First-principles data

DFT (r2SCAN) run on beta-Si₃N₄, Si–Ti complex (Si_N–Ti_Si), energetically preferred configuration in each charge state (remark: the spin is unsure; its two charges lie on unlike sites or axes; not checked against measurements) finished: E(+/2+) - E_VBM = 1.04 eV, rate of change with pressure of ET − EV for the (+2/+1) level = 93 meV/GPa, rate of change with pressure of EC − ET for the (+2/+1) level = -79 meV/GPa
rev-vdW-DF2 run on incoming C atom adsorbed on Ru(0001) with 3.9 C per nm² already on the surface, simulation cell of 1.02 nm² in the surface plane (remark: this method missed its lab check on clean surfaces; the layer rearranges into a higher form than its reference, and a lower one may exist; the search may have missed a lower arrangement of the layer) finished: formation energy w.r.t. CH₄(g) + H₂(g) = 1.95 eV, change in adsorbate binding energy from the clean surface (positive = weakened, negative = strengthened) = 0.85 eV
r²SCAN+rVV10 run on Cl/Si(100)-(2×1) with Cl-Si-Si-Cl dimers, etch step Cl(g) → Cl (on the site's own Si and its neighbour Si), with the surface's Si-Si (the named bond) parted (the first reaction of Cl• near the Si-Si dimer bond of (*Si)2(*SiCl)SiCl; doped with As; As in place of a subsurface Si, two bonds from the site), periodic slab with a lateral area of 1.18 nm² (remark: a state is metallic, and so sensitive to the k-mesh; for very heavy doping, and the dopant's effect is uncertain by about 0.1 eV; without the halogen atom's spin-orbit coupling) finished: zero-point term in the energy of reaction, referenced to the separated reactants = 0.02 eV
DFT (r2SCAN) run on sodium-doped ZrO₂ in the polar Pca2_1 phase, Na on 6.25% of cation sites with compensating V_O on 4.69% of O sites, fully relaxed, one Zr₃₀Na₂O₆₁ special quasirandom structure (SQS), single-domain, x_1 along the long axis and x_3 along P, with P referenced to fluorite (remark: not checked against measurements) finished: piezoelectric tensor element e33 = -0.63 C m⁻², piezoelectric tensor element e31 = -0.86 C m⁻², piezoelectric tensor element e32 = -1.42 C m⁻², piezoelectric tensor element e15 = 0.00 C m⁻², piezoelectric tensor element e24 = 0.60 C m⁻²
ωB97M-V/C-PCM//B3LYP-D4 run on the aqueous cleavage of the Si-O bond of Si(OPO(OH)2)(OSiH3)2-OSiH3 (a cluster model of SiO2) by H3PO4, 3 further explicit waters, etchant at 1 mol/L, associative path (remark: this method missed its lab check; the change with temperature is unreliable) finished: common logarithm of the transition-state theory (TST) rate per bond per second in 1 molar etchant at 80 °C = 5.7
DFT (r2SCAN) run on N_O substitutional defect near the Al₂O₃/Al₀.₂₅Ga₀.₇₅N(0001) interface, N-face (0001̄) Al₀.₂₅Ga₀.₇₅N/a-Al₂O₃ interface 2, site 2.9 Å into the Al₂O₃, bonded to 3 Al (remark: one site in one model; one charge is only metastable; its depth differs with its charge; the same calculation in HSE06 missed its lab check) finished: +1/0 trap level above the Al₀.₂₅Ga₀.₇₅N valence band edge = -0.41 eV
RPBE//rev-vdW-DF2 run on surface reaction MoF₅* + SiI₃* → MoF₄* + SiFI₃* on the Si-terminated (101̄1) surface of hexagonal MoSi₂ (remark: this method puts whole depositions too far uphill; the surface itself rearranges; an adsorbate has partly split) finished: ΔE_rxn (species adsorbed separately) = -0.22 eV
r²SCAN with HSE06 band edges run on alpha-quartz GeO2 in P3121, interstitial Pt, with the pure elements as reservoirs (remark: a lower state may be missing; an unsure finite-size correction; not checked against measurements) finished: defect formation energy with EF halfway between the VBM and CBM = 3.18 eV, most stable charge state with the Fermi level at midgap = 2 e
r²SCAN ΔSCF on r²SCAN+rVV10 geometries run on α-cristobalite SiO2(101) with 4.9 OCH3 per nm², Al atom (in CH3AlCl; bonded to C and Cl, and to 2 O of the surface) of reacted AlMe2Cl (split into CH3AlCl (on O) and C2H6 (with CH3 from the slab, with no bond to the surface)), coverage 0.61 per nm² (remark: its lab check passed, but had no case like this; its calibration, in a metal, may not carry over; other products may be lower) finished: Al 2p3/2 binding energy (referenced to the vacuum level of the adsorbate-free surface, calibrated to one measured line) = 78.75 eV
PBEsol on r²SCAN geometries run on TaTiN₂ in I4₁/amd, #141, Ti-site Ge, alloy with ordered site occupancies (remark: not checked against measurements) finished: defect formation energy of dissolved Ge, chemical potentials fixed by bulk Ge and bulk Ti = 5.40 eV
HSE06 + one-dimensional multiphonon theory run on wurtzite AlN in P63mc, Ca on Al's site next to a vacancy of Al, net spin 1 μB at charge +1 and 0 μB at charge 0 (remark: the same atoms are lower as another defect; the carrier moves to other atoms on the way, and a lower barrier may exist; such values missed their lab check badly, and real capture can be far faster) finished: σp (direct multiphonon, 300 K, q = 0) = 1.6e-19 cm², σp (direct multiphonon, 150 K, q = 0) = 1.8e-19 cm², σp (direct multiphonon, 450 K, q = 0) = 1.8e-19 cm², hole capture coefficient Cp at 300 K by direct multiphonon capture, initial charge state 0 = 1.5e-12 cm³/s, apparent activation energy Eσ for hole capture at charge 0, from the cross-section near 300 K = 0.00 eV
PBEsol on HSE06 geometries run on monoclinic HfO₂ in P2₁/c, #14, Al–S complex (Al_Hf–S_O), charge 0, spin 1/2, on the O site with 3 Hf at a mean 2.08 Å, about C1 symmetry, nucleus: S with 1 Al at 2.25 Å, 1 O at 2.28 Å and 3 Hf at 2.56 to 3.02 Å, part of the defect and with the most spin (remark: this charge is never the stable one; the isotropic part lacks core polarization) finished: ³³S Fermi contact hyperfine coupling = 50.4 MHz, uniaxial hyperfine constant (A∥ − a)/2 of sulfur-33 = 44.3 MHz